Simulation summary

DFT-LDA gives perovskite CaTiO3 with 1 Ga for Ti and 1 Nb for Ti in 8 formula units (lowest arrangement found, stress-free, space group P1, pseudocubic axes a ≤ b ≤ c) (remark: not checked against measurements; functionals disagree on how polar it is; includes local shifts around the defects) a mean polar displacement Δ_Ti along a of 0.004 angstrom, an average polar shift of Ti in the b direction of 0.001 angstrom and a mean Ti polar displacement ⟨uc⟩ of 0.011 angstrom.